First-principles data

## melilite-type Ba<sub>2</sub>FeGe<sub>2</sub>O<sub>7</sub>, neutral oxygen vacancy (next to 1 Ge), simulation box of 48 atoms
r2SCAN meta-GGA results
mean outward shift of the defect site's first shell of neighbours: -0.198 Å
largest shift of a host atom: 0.203 Å

## Ag<sub>3</sub>Cu (11-20) surface (P-6m2), thickness t = 8.4 Å
HSEsol results
remark: doubtful: it includes the strain energy of another functional's geometry
surface energy: 1.11 J/m²